When La4PtZn3 [P4/mmm] is calculated with DFT (r2SCAN), the colour CIELAB (L*) is 82, the colour CIELAB (a*) is -4, the colour CIELAB (b*) is 2 and the colour CIELAB (C*) is 5.
When CuV4S8 [F-43m, #216] is calculated with DFT (r2SCAN), the colour CIELAB (L*) is 64, the colour CIELAB (a*) is 7, the colour CIELAB (b*) is 0.00 and the colour CIELAB (C*) is 7.
When SrCaAgAu [Amm2, #38] is calculated with DFT (r2SCAN), the colour CIELAB (L*) is 79, the colour CIELAB (a*) is 3, the colour CIELAB (b*) is 2 and the colour CIELAB (C*) is 3.
We ran DFT (r2SCAN) on ZrNiC [P-62m, #189] and found that its colour CIELAB (L*) is 73, its colour CIELAB (a*) is 3, its colour CIELAB (b*) is 3 and its colour CIELAB (C*) is 4.